Computed values

transition-state theory on rev-vdW-DF2//r2SCAN+rVV10 (no better than guessing on published processes) run on bare Co(0001) versus methylated amorphous SiO2 (a model of SiOCH), with 2.8 Si-CH3 and 1.4 OH per nm², initial uptake of tricarbonyl(2,3-dimethylbutadiene)ruthenium with no inhibitor, precursor at 10 Pa (remark: this method missed its lab check on sticking probabilities; first steps on ideal surfaces, not a film's selectivity; one patch of a glass that a learned potential made; the slab may have a lower form; this approach missed its lab check on selectivity; uptake on Co(0001) may be too high; uptake on SiOCH may be too low) finished: log10 of the uptake rate on Co(0001) over that on SiOCH (150 °C) = 14.3